Calculated properties

Sc6OsBi2 in P-62m
functional: Eliashberg theory (on r2SCAN's linear response, with PBEsol's spin-orbit correction)
Sommerfeld constant from r2SCAN with any spin-orbit coupling correction included: 32.92 mJ/(mol K²)
anisotropic Eliashberg Tc with the r2SCAN functional (incl. SOC correction, if any): 4.8 K
λ: 0.88
superconducting T_c within the isotropic approximation to Eliashberg theory: 4.4 K
spread of the SC gap Δ(k) over the FS (r2SCAN, incl. any SOC correction): 30 %
defect-free London length λ_L calculated with r2SCAN, including the spin-orbit correction if any: 153 nm

PaVO5 in Pbcm, (011) surface
functional: r2SCAN
surface energy σ: 0.74 J m⁻²

RbCa2Nb3O10 in P4/mmm
functional: HSE06
calculated electronic band gap: 3.02 eV

DyHg6 in P4/mmm
functional: r2SCAN
ΔH_f: -0.22 eV atom⁻¹

Bi3SbTe6 in R3m
functional: derived from perturbation theory for the dielectric response (r2SCAN)
refractive index for light polarised along the slowest principal axis: 5.48
⟨Z*⟩(Bi): 6.05 e

Nd2Pt8Si in Amm2, #38, (151) surface plane
functional: r2SCAN
surface energy σ: 1.59 J m⁻²

La6FeSn2 in P-62m, #189
functional: r2SCAN
magnetic moment per atom: 0.00 μB/atom

Sc3N2 in R-3m, (0001) surface
functional: r2SCAN
surface energy σ: 1.30 J m⁻²